| crystal | case | theory | remark | average F–cation distance of μ_1-F at the +P surface [angstrom] | mean Bader charge of F bound to 1 cation(s) at the polarization's positive face [e] | average metal–fluorine bond distance for F bonded to 2 cations at the positively poled surface [angstrom] | mean Bader partial charge on fluorine atoms bridging 2 cations at the face toward which the polarization points [e] | average metal–oxygen bond distance for O bonded to 3 cations at the positively poled surface [angstrom] | mean Bader partial charge on oxygen atoms bridging 3 cations at the face toward which the polarization points [e] |
|---|---|---|---|---|---|---|---|---|---|
| slab model of the orthorhombic Pca21 Hf0.5Zr0.5O2 (101) surface (free-standing, 8 cation layers) | 3 HF adsorbed for every 37 Å² of each face, alternately stacked Hf and Zr planes, polar direction parallel to c | r2SCAN+rVV10 | not checked against measurements; it may have no barrier to the lower form; only metastable | 1.98 | -0.75 | 2.15 | -0.78 | 2.09 | -1.31 |